Calculated properties

compound & space group & functional & remark & result \\
\hline
intermetallic Y$_3$AuZn & #63 & r2SCAN meta-GGA & - & d ln μ/d ln V of the magnetic moment μ -0.76; inverse volume compressibility 65.6 GPa \\
intermetallic ZrPdPt & #63 & r2SCAN meta-GGA & metallic, and in good metals electrons carry most of the heat & ratio of bulk to shear moduli (K/G) 3.77; longitudinal sound velocity v$_L$ 4.47 km s⁻¹; shear wave velocity 1.98 km s⁻¹; average sound speed v$_{avg}$ 2.24 km s⁻¹; characteristic Debye temperature Θ 257 K; minimum lattice thermal conductivity 0.70 W/m·K \\
intermetallic TiTaFeRu & #99 & r2SCAN meta-GGA & - & reflectance (λ = 450 nm) 53 %; reflectance (λ = 550 nm) 55 %; reflectance (λ = 633 nm) 57 %; reflectance (λ = 650 nm) 56 % \\
intermetallic CaMgPt$_2$Al & #119 & r2SCAN meta-GGA & - & N(E$_F$) with SOC 0.36 per eV per atom; cohesive energy including spin-orbit coupling 4.48 eV/atom \\
radium plutonium bromide (RaPuBr$_6$) & #148 & r2SCAN+rVV10 & - & Pu–Br nearest-neighbor distance 2.76 Å; Ra–Br nearest-neighbor distance 3.32 Å \\
CaZnSn2 & P4/mmm & r2SCAN meta-GGA & - & bulk modulus K 50 GPa \\
Nb5Fe4P4 & I4/m & r2SCAN meta-GGA & - & V$_{zz}$ at the Fe nucleus 0.96 ×10²¹ V/m²; Fe quadrupolar asymmetry parameter η$_Q$ 0.87; V$_{zz}$ at the P nucleus 1.44 ×10²¹ V/m²; P quadrupolar asymmetry parameter η$_Q$ 0.89 \\
Sc5GaGe2 & I4/mcm & r2SCAN meta-GGA & - & volume per atom 20.5 Å³/atom \\